Relaxed structures from a DFT study of SiH3Cl adsorbed on Si-terminated NiSi2(111) precovered with 7.8 CO per nm²

They can include metastable forms and reference structures, such as a clean host or a free molecule. Learned potentials proposed many of the starting structures, and made any amorphous part.

A slab (C9ClH3Ni36O9Si73), relaxed in rev-vdW-DF2 with the first 54 atoms held:
131
Lattice="11.5344 0 0 -5.7672 9.9891 0 0 0 30" pbc="T T F"
Si 0 2.22 6
Si 3.845 2.22 6
Si 7.69 2.22 6
Si -1.922 5.55 6
Si 1.922 5.55 6
Si 5.767 5.55 6
Si -3.845 8.879 6
Si 0 8.879 6
Si 3.845 8.879 6
Ni 1.922 1.11 6.785
Ni 5.767 1.11 6.785
Ni 9.612 1.11 6.785
Ni 0 4.44 6.785
Ni 3.845 4.44 6.785
Ni 7.69 4.44 6.785
Ni -1.922 7.769 6.785
Ni 1.922 7.769 6.785
Ni 5.767 7.769 6.785
Si 0 0 7.57
Si 3.845 0 7.57
Si 7.69 0 7.57
Si -1.922 3.33 7.57
Si 1.922 3.33 7.57
Si 5.767 3.33 7.57
Si -3.845 6.659 7.57
Si 0 6.659 7.57
Si 3.845 6.659 7.57
Si 1.922 1.11 9.139
Si 5.767 1.11 9.139
Si 9.612 1.11 9.139
Si 0 4.44 9.139
Si 3.845 4.44 9.139
Si 7.69 4.44 9.139
Si -1.922 7.769 9.139
Si 1.922 7.769 9.139
Si 5.767 7.769 9.139
Ni 0 0 9.924
Ni 3.845 0 9.924
Ni 7.69 0 9.924
Ni -1.922 3.33 9.924
Ni 1.922 3.33 9.924
Ni 5.767 3.33 9.924
Ni -3.845 6.659 9.924
Ni 0 6.659 9.924
Ni 3.845 6.659 9.924
Si 0 2.22 10.709
Si 3.845 2.22 10.709
Si 7.69 2.22 10.709
Si -1.922 5.55 10.709
Si 1.922 5.55 10.709
Si 5.767 5.55 10.709
Si -3.845 8.879 10.709
Si 0 8.879 10.709
Si 3.845 8.879 10.709
Si -1.896 3.326 12.28
Si 1.962 3.301 12.273
Si 5.82 3.317 12.289
Si -3.816 6.646 12.273
Si 0.047 6.649 12.277
Si 3.877 6.666 12.281
Si -1.872 9.939 12.29
Si 1.942 9.977 12.293
Si 5.777 9.955 12.272
Ni 0.022 2.181 13.017
Ni 3.905 2.184 13.017
Ni 1.974 5.528 13.01
Ni -1.894 5.569 13.043
Ni -3.82 8.85 13.038
Ni 7.738 2.226 13.082
Ni 5.808 5.533 13.067
Ni 0.045 8.826 13.101
Ni 3.848 8.883 13.095
Si 0.027 4.428 13.75
Si 1.964 1.084 13.777
Si 5.832 1.069 13.824
Si 3.889 4.41 13.818
Si 5.77 7.764 13.836
Si 9.645 1.101 13.934
Si 7.757 4.458 13.902
Si -1.886 7.76 13.948
Si 1.967 7.726 13.991
Si 0.064 2.177 15.339
Si 3.939 2.17 15.373
Si 2.014 5.481 15.365
Si -1.807 5.572 15.444
Si -3.874 8.876 15.406
Si 7.806 2.295 15.462
Si 5.819 5.501 15.454
Si 0.12 8.802 15.545
Si 3.817 8.949 15.54
Ni 0.071 4.415 15.985
Ni 1.965 1.103 16.061
Ni 5.86 1.085 16.084
Ni 3.898 4.354 16.124
Ni 5.743 7.75 16.107
Ni 7.779 4.505 16.244
Ni 9.714 1.175 16.31
Ni -1.958 7.837 16.282
Ni 1.975 7.617 16.392
Si 3.889 0.061 16.797
Si 7.656 6.713 16.837
Si 5.825 3.296 16.874
Si 3.934 6.554 16.884
Si 2.028 3.216 16.954
Si -5.675 9.961 16.988
Si 7.726 0.688 17.409
Si 0.417 6.179 17.394
Si -1.12 3.004 17.531
C 0.54 3.854 17.909
C 8.938 4.256 17.863
C -1.023 7.381 17.959
C 1.955 8.793 18.011
C 3.824 0.454 18.617
C 6.261 3.041 18.75
O 0.682 5.043 18.661
C 4.039 6.32 18.718
C 7.381 6.902 18.682
O -2.645 4.885 18.892
C 7.109 1.694 18.993
O -1.14 7.811 19.071
O 1.932 8.462 19.157
O 3.76 0.819 19.705
O 5.993 3.781 19.662
O 7.203 7.241 19.765
O 4.031 6.228 19.862
H 4.333 9.526 19.977
O 7.171 1.24 20.108
H 0.845 0.38 20.235
Cl -1.228 2.38 20.576
Si 10.991 0.422 20.771
H 10.96 0.082 22.215

A slab (C9ClH3Ni36O9Si73), relaxed in rev-vdW-DF2 with the first 54 atoms held:
131
Lattice="11.5344 0 0 -5.7672 9.9891 0 0 0 30" pbc="T T F"
Si 0 2.22 6
Si 3.845 2.22 6
Si 7.69 2.22 6
Si -1.922 5.55 6
Si 1.922 5.55 6
Si 5.767 5.55 6
Si -3.845 8.879 6
Si 0 8.879 6
Si 3.845 8.879 6
Ni 1.922 1.11 6.785
Ni 5.767 1.11 6.785
Ni 9.612 1.11 6.785
Ni 0 4.44 6.785
Ni 3.845 4.44 6.785
Ni 7.69 4.44 6.785
Ni -1.922 7.769 6.785
Ni 1.922 7.769 6.785
Ni 5.767 7.769 6.785
Si 0 0 7.57
Si 3.845 0 7.57
Si 7.69 0 7.57
Si -1.922 3.33 7.57
Si 1.922 3.33 7.57
Si 5.767 3.33 7.57
Si -3.845 6.659 7.57
Si 0 6.659 7.57
Si 3.845 6.659 7.57
Si 1.922 1.11 9.139
Si 5.767 1.11 9.139
Si 9.612 1.11 9.139
Si 0 4.44 9.139
Si 3.845 4.44 9.139
Si 7.69 4.44 9.139
Si -1.922 7.769 9.139
Si 1.922 7.769 9.139
Si 5.767 7.769 9.139
Ni 0 0 9.924
Ni 3.845 0 9.924
Ni 7.69 0 9.924
Ni -1.922 3.33 9.924
Ni 1.922 3.33 9.924
Ni 5.767 3.33 9.924
Ni -3.845 6.659 9.924
Ni 0 6.659 9.924
Ni 3.845 6.659 9.924
Si 0 2.22 10.709
Si 3.845 2.22 10.709
Si 7.69 2.22 10.709
Si -1.922 5.55 10.709
Si 1.922 5.55 10.709
Si 5.767 5.55 10.709
Si -3.845 8.879 10.709
Si 0 8.879 10.709
Si 3.845 8.879 10.709
Si 7.69 0.001 12.29
Si -1.883 3.344 12.285
Si 1.991 3.298 12.272
Si 5.806 3.34 12.289
Si 3.873 6.634 12.267
Si -3.81 6.653 12.282
Si 0.038 6.654 12.289
Si -1.878 9.95 12.296
Si 5.783 9.95 12.274
Ni 0.07 2.195 12.986
Ni 7.716 2.259 13.042
Ni 1.964 5.51 13.036
Ni 3.83 8.83 13.03
Ni -3.826 8.86 13.04
Ni 3.923 2.176 13.067
Ni -1.894 5.566 13.073
Ni 5.813 5.559 13.092
Ni 0.038 8.853 13.121
Si 9.646 1.091 13.7
Si 1.965 1.092 13.837
Si 0.019 4.414 13.811
Si 3.904 4.412 13.847
Si 5.865 1.085 13.932
Si 5.763 7.789 13.874
Si 7.749 4.469 13.952
Si 1.943 7.711 13.966
Si -1.897 7.766 13.974
Si 0.06 2.183 15.316
Si 3.939 2.159 15.436
Si 7.791 2.332 15.44
Si 2 5.425 15.378
Si -3.867 8.901 15.416
Si 3.776 8.908 15.42
Si -1.822 5.553 15.489
Si 5.814 5.58 15.481
Si 0.086 8.822 15.546
Ni 9.65 1.116 15.914
Ni 0.05 4.356 16.081
Ni 1.935 1.119 16.159
Ni 5.899 1.106 16.247
Ni 3.925 4.367 16.165
Ni 5.706 7.873 16.182
Ni 7.751 4.53 16.33
Ni -1.976 7.85 16.312
Ni 1.929 7.558 16.358
Si 3.877 0.068 16.891
Si 5.849 3.32 16.916
Si 3.92 6.6 16.874
Si 7.622 6.763 16.889
Si 2.056 3.238 17.009
Si -0.028 0.119 17.051
Si 7.925 0.405 17.288
Si 0.409 6.196 17.383
C 10.173 1.307 17.827
Si -0.999 3.142 17.834
C 8.868 4.233 17.992
C -1.071 7.331 17.975
C 1.885 8.568 18.031
C 0.676 3.953 18.068
O 9.015 0.931 18.545
C 3.948 0.424 18.705
O 0.874 5.199 18.698
C 4.049 6.3 18.69
C 7.35 6.99 18.728
C 5.792 3.34 18.753
O 8.697 4.833 19.029
O -1.23 7.653 19.119
O 1.754 8.32 19.189
O 3.958 0.738 19.815
O 4.112 6.141 19.83
O 7.175 7.375 19.799
O 5.756 3.394 19.905
H 1.187 1.378 19.981
H 10.809 0.009 20.668
Cl -1.124 2.894 20.855
Si 0.096 1.207 20.977
H 0.636 1.156 22.358

A slab (C9ClH3Ni36O9Si73), relaxed in rev-vdW-DF2 with the first 54 atoms held:
131
Lattice="11.5344 0 0 -5.7672 9.9891 0 0 0 30" pbc="T T F"
Si 0 2.22 6
Si 3.845 2.22 6
Si 7.69 2.22 6
Si -1.922 5.55 6
Si 1.922 5.55 6
Si 5.767 5.55 6
Si -3.845 8.879 6
Si 0 8.879 6
Si 3.845 8.879 6
Ni 1.922 1.11 6.785
Ni 5.767 1.11 6.785
Ni 9.612 1.11 6.785
Ni 0 4.44 6.785
Ni 3.845 4.44 6.785
Ni 7.69 4.44 6.785
Ni -1.922 7.769 6.785
Ni 1.922 7.769 6.785
Ni 5.767 7.769 6.785
Si 0 0 7.57
Si 3.845 0 7.57
Si 7.69 0 7.57
Si -1.922 3.33 7.57
Si 1.922 3.33 7.57
Si 5.767 3.33 7.57
Si -3.845 6.659 7.57
Si 0 6.659 7.57
Si 3.845 6.659 7.57
Si 1.922 1.11 9.139
Si 5.767 1.11 9.139
Si 9.612 1.11 9.139
Si 0 4.44 9.139
Si 3.845 4.44 9.139
Si 7.69 4.44 9.139
Si -1.922 7.769 9.139
Si 1.922 7.769 9.139
Si 5.767 7.769 9.139
Ni 0 0 9.924
Ni 3.845 0 9.924
Ni 7.69 0 9.924
Ni -1.922 3.33 9.924
Ni 1.922 3.33 9.924
Ni 5.767 3.33 9.924
Ni -3.845 6.659 9.924
Ni 0 6.659 9.924
Ni 3.845 6.659 9.924
Si 0 2.22 10.709
Si 3.845 2.22 10.709
Si 7.69 2.22 10.709
Si -1.922 5.55 10.709
Si 1.922 5.55 10.709
Si 5.767 5.55 10.709
Si -3.845 8.879 10.709
Si 0 8.879 10.709
Si 3.845 8.879 10.709
Si 7.688 0.002 12.29
Si -1.883 3.344 12.285
Si 1.991 3.299 12.272
Si 5.806 3.34 12.289
Si 3.871 6.634 12.268
Si -3.811 6.653 12.282
Si 0.037 6.654 12.289
Si -1.88 9.95 12.296
Si 5.782 9.95 12.274
Ni 0.071 2.195 12.986
Ni 7.717 2.26 13.041
Ni 1.963 5.511 13.036
Ni 3.828 8.831 13.031
Ni -3.827 8.859 13.04
Ni 3.923 2.176 13.067
Ni -1.895 5.566 13.072
Ni 5.811 5.559 13.093
Ni 0.037 8.854 13.122
Si 9.646 1.093 13.7
Si 1.965 1.091 13.838
Si 0.018 4.414 13.81
Si 3.902 4.413 13.846
Si 5.865 1.087 13.932
Si 5.761 7.789 13.872
Si 7.747 4.47 13.951
Si 1.941 7.712 13.967
Si -1.898 7.766 13.974
Si 0.061 2.182 15.316
Si 3.938 2.159 15.437
Si 7.792 2.332 15.439
Si 1.998 5.426 15.378
Si -3.871 8.899 15.415
Si 3.772 8.909 15.42
Si -1.823 5.552 15.487
Si 5.812 5.579 15.482
Si 0.082 8.823 15.547
Ni 9.651 1.117 15.915
Ni 0.049 4.356 16.081
Ni 1.936 1.118 16.16
Ni 5.899 1.108 16.246
Ni 3.921 4.367 16.163
Ni 5.702 7.873 16.18
Ni 7.75 4.529 16.328
Ni -1.98 7.85 16.313
Ni 1.923 7.559 16.361
Si 3.876 0.067 16.89
Si 5.847 3.32 16.914
Si 3.916 6.601 16.873
Si 7.619 6.762 16.889
Si 2.054 3.237 17.009
Si -0.026 0.117 17.052
Si 7.926 0.404 17.288
Si 0.406 6.195 17.384
C 10.176 1.302 17.829
Si -1.001 3.139 17.83
C 8.863 4.226 17.992
C -1.08 7.323 17.977
C 1.876 8.569 18.033
C 0.673 3.952 18.068
O 9.018 0.923 18.545
C 3.984 0.422 18.702
O 0.87 5.197 18.699
C 4.03 6.298 18.691
C 7.33 6.995 18.723
C 5.782 3.359 18.751
O 8.687 4.819 19.031
O -1.247 7.636 19.122
O 1.734 8.325 19.191
O 4.015 0.725 19.815
O 4.073 6.139 19.831
O 7.15 7.371 19.797
O 5.741 3.418 19.904
H 1.213 1.42 19.99
H 10.859 0.004 20.657
Cl -1.132 2.881 20.866
Si 0.119 1.218 20.979
H 0.655 1.168 22.362

A slab (C9ClH3Ni36O9Si73), relaxed in rev-vdW-DF2 with the first 54 atoms held:
131
Lattice="11.5344 0 0 -5.7672 9.9891 0 0 0 30" pbc="T T F"
Si 0 2.22 6
Si 3.845 2.22 6
Si 7.69 2.22 6
Si -1.922 5.55 6
Si 1.922 5.55 6
Si 5.767 5.55 6
Si -3.845 8.879 6
Si 0 8.879 6
Si 3.845 8.879 6
Ni 1.922 1.11 6.785
Ni 5.767 1.11 6.785
Ni 9.612 1.11 6.785
Ni 0 4.44 6.785
Ni 3.845 4.44 6.785
Ni 7.69 4.44 6.785
Ni -1.922 7.769 6.785
Ni 1.922 7.769 6.785
Ni 5.767 7.769 6.785
Si 0 0 7.57
Si 3.845 0 7.57
Si 7.69 0 7.57
Si -1.922 3.33 7.57
Si 1.922 3.33 7.57
Si 5.767 3.33 7.57
Si -3.845 6.659 7.57
Si 0 6.659 7.57
Si 3.845 6.659 7.57
Si 1.922 1.11 9.139
Si 5.767 1.11 9.139
Si 9.612 1.11 9.139
Si 0 4.44 9.139
Si 3.845 4.44 9.139
Si 7.69 4.44 9.139
Si -1.922 7.769 9.139
Si 1.922 7.769 9.139
Si 5.767 7.769 9.139
Ni 0 0 9.924
Ni 3.845 0 9.924
Ni 7.69 0 9.924
Ni -1.922 3.33 9.924
Ni 1.922 3.33 9.924
Ni 5.767 3.33 9.924
Ni -3.845 6.659 9.924
Ni 0 6.659 9.924
Ni 3.845 6.659 9.924
Si 0 2.22 10.709
Si 3.845 2.22 10.709
Si 7.69 2.22 10.709
Si -1.922 5.55 10.709
Si 1.922 5.55 10.709
Si 5.767 5.55 10.709
Si -3.845 8.879 10.709
Si 0 8.879 10.709
Si 3.845 8.879 10.709
Si 7.697 0.014 12.279
Si -1.866 3.311 12.28
Si 1.96 3.298 12.278
Si 5.799 3.336 12.278
Si 0.012 6.633 12.29
Si 3.846 6.643 12.276
Si -3.823 6.657 12.288
Si -1.889 9.967 12.29
Si 5.772 9.951 12.28
Ni 3.888 2.201 13.046
Ni 1.933 5.517 13.048
Ni 5.781 5.556 13.045
Ni 0.057 2.166 13.066
Ni 7.735 2.255 13.064
Ni -1.915 5.519 13.086
Ni -3.827 8.886 13.085
Ni 0.038 8.852 13.083
Ni 3.811 8.86 13.063
Si 5.816 1.109 13.809
Si 9.636 1.098 13.828
Si 0.025 4.395 13.827
Si 3.869 4.425 13.821
Si 5.76 7.771 13.819
Si 1.995 1.102 13.903
Si 7.68 4.465 13.902
Si 1.926 7.705 13.904
Si -1.904 7.752 13.853
Si 0.108 2.08 15.423
Si 3.915 2.195 15.435
Si 7.794 2.33 15.419
Si -1.878 5.465 15.447
Si 1.929 5.493 15.441
Si 5.773 5.57 15.433
Si -3.876 8.874 15.44
Si 0.075 8.894 15.442
Si 3.731 8.863 15.414
Ni 5.891 1.145 16.109
Ni 0.038 4.312 16.134
Ni 3.875 4.415 16.127
Ni 5.697 7.799 16.122
Ni 9.649 1.1 16.164
Ni -1.894 7.744 16.157
Ni 2.066 1.055 16.378
Ni 7.684 4.526 16.374
Ni 1.879 7.666 16.394
Si 7.745 0.116 16.944
Si 1.978 3.318 16.922
Si 5.769 3.318 16.904
Si -0.052 6.532 16.896
Si 3.88 6.605 16.917
Si -3.869 6.763 16.892
Si -1.753 9.949 16.883
Si -1.775 3.222 16.996
Si 5.666 9.921 16.968
C 1.297 0.514 18.134
C 8.501 4.109 18.136
C 1.862 8.611 18.133
C 4.507 0.122 18.655
C 5.51 3.266 18.719
C 2.156 3.545 18.735
C -0.13 6.088 18.685
C 4.031 6.365 18.729
C 7.261 7.084 18.665
O 1.647 0.479 19.269
O 8.303 4.376 19.277
O 1.78 8.357 19.294
H 8.195 1.175 19.701
H 4.367 9.668 19.693
O 4.798 0.179 19.772
O -0.16 5.855 19.815
O 7.056 7.277 19.785
O 5.381 3.263 19.869
O 2.284 3.694 19.875
O 4.109 6.224 19.875
Si 9.439 0.778 20.421
Cl -0.828 2.42 20.423
H 9.158 0.405 21.83

A slab (C9ClH3Ni36O9Si73), relaxed in rev-vdW-DF2 with the first 54 atoms held:
131
Lattice="11.5344 0 0 -5.7672 9.9891 0 0 0 30" pbc="T T F"
Si 0 2.22 6
Si 3.845 2.22 6
Si 7.69 2.22 6
Si -1.922 5.55 6
Si 1.922 5.55 6
Si 5.767 5.55 6
Si -3.845 8.879 6
Si 0 8.879 6
Si 3.845 8.879 6
Ni 1.922 1.11 6.785
Ni 5.767 1.11 6.785
Ni 9.612 1.11 6.785
Ni 0 4.44 6.785
Ni 3.845 4.44 6.785
Ni 7.69 4.44 6.785
Ni -1.922 7.769 6.785
Ni 1.922 7.769 6.785
Ni 5.767 7.769 6.785
Si 0 0 7.57
Si 3.845 0 7.57
Si 7.69 0 7.57
Si -1.922 3.33 7.57
Si 1.922 3.33 7.57
Si 5.767 3.33 7.57
Si -3.845 6.659 7.57
Si 0 6.659 7.57
Si 3.845 6.659 7.57
Si 1.922 1.11 9.139
Si 5.767 1.11 9.139
Si 9.612 1.11 9.139
Si 0 4.44 9.139
Si 3.845 4.44 9.139
Si 7.69 4.44 9.139
Si -1.922 7.769 9.139
Si 1.922 7.769 9.139
Si 5.767 7.769 9.139
Ni 0 0 9.924
Ni 3.845 0 9.924
Ni 7.69 0 9.924
Ni -1.922 3.33 9.924
Ni 1.922 3.33 9.924
Ni 5.767 3.33 9.924
Ni -3.845 6.659 9.924
Ni 0 6.659 9.924
Ni 3.845 6.659 9.924
Si 0 2.22 10.709
Si 3.845 2.22 10.709
Si 7.69 2.22 10.709
Si -1.922 5.55 10.709
Si 1.922 5.55 10.709
Si 5.767 5.55 10.709
Si -3.845 8.879 10.709
Si 0 8.879 10.709
Si 3.845 8.879 10.709
Si 7.679 0.002 12.287
Si -1.914 3.32 12.284
Si 1.975 3.272 12.268
Si 5.787 3.33 12.287
Si 0.031 6.611 12.277
Si 3.877 6.636 12.269
Si -3.808 6.672 12.285
Si -5.745 9.978 12.266
Si -1.883 9.987 12.278
Ni 0.021 2.201 13.004
Ni 1.982 5.476 13.037
Ni 3.844 8.872 13.031
Ni 7.694 2.231 13.109
Ni -1.909 5.538 13.088
Ni 5.807 5.563 13.055
Ni -0.003 8.826 13.055
Ni -3.81 8.909 13.068
Ni 3.894 2.196 13.177
Si 1.942 7.716 13.726
Si 9.631 1.097 13.807
Si 0.032 4.409 13.807
Si 5.787 7.792 13.78
Si 5.812 1.045 13.912
Si 1.934 1.122 13.896
Si 3.921 4.428 13.89
Si 7.704 4.45 13.91
Si -1.922 7.752 13.886
Si 0.03 2.137 15.345
Si 2.043 5.376 15.386
Si -1.822 5.5 15.442
Si 5.814 5.62 15.434
Si 0.086 8.771 15.406
Si 3.809 8.832 15.37
Si -3.77 8.92 15.431
Si 3.915 2.198 15.52
Si 7.738 2.273 15.463
Ni 1.928 7.588 15.987
Ni 9.603 1.068 16.113
Ni 0.041 4.343 16.128
Ni 5.793 7.862 16.063
Ni 5.91 0.98 16.327
Ni 7.761 4.518 16.335
Ni -1.909 7.728 16.306
Ni 1.936 1.127 16.373
Ni 3.993 4.453 16.353
Si 11.496 0.007 16.895
Si 5.892 3.352 16.898
Si 0.167 6.481 16.912
Si 7.642 6.733 16.887
Si 3.891 6.76 16.914
Si 2.074 9.767 16.937
Si -1.805 9.924 16.856
Si -1.745 3.182 16.987
Si 1.847 3.317 17.016
C 5.942 1.869 18.125
C 3.235 4.043 18.146
C 8.562 4.079 18.146
C -1.122 7.291 18.08
C 2.768 0.613 18.16
C 2.286 8.708 18.604
C 7.197 6.982 18.675
C 3.429 7.527 18.676
C 5.497 9.92 18.729
O -1.369 7.474 19.223
O 2.562 0.751 19.315
O 5.963 1.592 19.27
O 3.552 4.126 19.282
O 8.339 4.327 19.28
H 1.014 5.866 19.511
O 1.546 8.819 19.549
O 3.782 7.134 19.754
O 6.896 7.128 19.774
O 5.414 9.876 19.875
Cl 0.207 3.167 20.099
Si 0.685 5.097 20.747
H -0.519 5.64 21.42
H 1.855 4.998 21.65

A slab (C9Ni36O9Si72), relaxed in rev-vdW-DF2 with the first 54 atoms held:
126
Lattice="11.5344 0 0 -5.7672 9.9891 0 0 0 30" pbc="T T F"
Si 0 2.22 6
Si 3.845 2.22 6
Si 7.69 2.22 6
Si -1.922 5.55 6
Si 1.922 5.55 6
Si 5.767 5.55 6
Si -3.845 8.879 6
Si 0 8.879 6
Si 3.845 8.879 6
Ni 1.922 1.11 6.785
Ni 5.767 1.11 6.785
Ni 9.612 1.11 6.785
Ni 0 4.44 6.785
Ni 3.845 4.44 6.785
Ni 7.69 4.44 6.785
Ni -1.922 7.769 6.785
Ni 1.922 7.769 6.785
Ni 5.767 7.769 6.785
Si 0 0 7.57
Si 3.845 0 7.57
Si 7.69 0 7.57
Si -1.922 3.33 7.57
Si 1.922 3.33 7.57
Si 5.767 3.33 7.57
Si -3.845 6.659 7.57
Si 0 6.659 7.57
Si 3.845 6.659 7.57
Si 1.922 1.11 9.139
Si 5.767 1.11 9.139
Si 9.612 1.11 9.139
Si 0 4.44 9.139
Si 3.845 4.44 9.139
Si 7.69 4.44 9.139
Si -1.922 7.769 9.139
Si 1.922 7.769 9.139
Si 5.767 7.769 9.139
Ni 0 0 9.924
Ni 3.845 0 9.924
Ni 7.69 0 9.924
Ni -1.922 3.33 9.924
Ni 1.922 3.33 9.924
Ni 5.767 3.33 9.924
Ni -3.845 6.659 9.924
Ni 0 6.659 9.924
Ni 3.845 6.659 9.924
Si 0 2.22 10.709
Si 3.845 2.22 10.709
Si 7.69 2.22 10.709
Si -1.922 5.55 10.709
Si 1.922 5.55 10.709
Si 5.767 5.55 10.709
Si -3.845 8.879 10.709
Si 0 8.879 10.709
Si 3.845 8.879 10.709
Si 7.69 -0.001 12.29
Si -1.888 3.342 12.285
Si 1.99 3.297 12.274
Si 5.804 3.338 12.289
Si 3.874 6.635 12.266
Si -3.812 6.654 12.282
Si 0.039 6.654 12.291
Si -1.879 9.95 12.296
Si 5.783 9.951 12.274
Ni 0.065 2.195 12.985
Ni 7.713 2.255 13.045
Ni 1.968 5.51 13.036
Ni 3.833 8.831 13.032
Ni -3.828 8.861 13.041
Ni 3.921 2.175 13.07
Ni -1.896 5.565 13.07
Ni 5.812 5.558 13.09
Ni 0.038 8.853 13.12
Si 9.643 1.091 13.709
Si 1.962 1.092 13.837
Si 0.02 4.416 13.8
Si 5.861 1.082 13.942
Si 3.906 4.41 13.852
Si 5.763 7.787 13.879
Si 7.747 4.467 13.951
Si 1.945 7.713 13.964
Si -1.899 7.767 13.969
Si 0.055 2.179 15.311
Si 3.933 2.161 15.442
Si 7.783 2.327 15.442
Si 2.006 5.427 15.379
Si -3.867 8.907 15.42
Si 3.781 8.909 15.421
Si -1.829 5.561 15.483
Si 5.815 5.58 15.479
Si 0.09 8.822 15.546
Ni 9.643 1.116 15.928
Ni 0.052 4.364 16.066
Ni 1.925 1.127 16.158
Ni 3.926 4.367 16.172
Ni 5.713 7.87 16.19
Ni 5.891 1.103 16.261
Ni 7.747 4.53 16.326
Ni -1.979 7.853 16.303
Ni 1.935 7.558 16.353
Si 3.87 0.068 16.891
Si 5.849 3.32 16.925
Si 3.924 6.603 16.876
Si 7.623 6.761 16.901
Si 2.049 3.247 17.014
Si -0.031 0.115 17.066
Si 7.924 0.42 17.315
Si 0.401 6.204 17.374
Si -1.003 3.134 17.739
C 10.176 1.303 17.848
C 8.893 4.228 17.961
C -1.054 7.371 17.959
C 1.913 8.567 18.03
C 0.658 3.958 18.074
O 9.017 0.951 18.571
C 3.797 0.408 18.718
O 0.847 5.206 18.695
C 4.035 6.268 18.69
C 5.806 3.326 18.766
C 7.414 6.914 18.768
O -2.756 4.836 19.005
O -1.173 7.756 19.09
O 1.794 8.306 19.186
O 3.717 0.767 19.809
O 4.094 6.079 19.824
O 7.228 7.282 19.841
O 5.769 3.377 19.918
